[MACE-MPA-0 (machine-learned potential)] monoclinic RuMoN2 (space group C2/c, monoclinic): compression modulus = 332 GPa
[DFT (PBEsol)] trigonal SrBa2O3 (space group P-3m1, trigonal): compression modulus = 83 GPa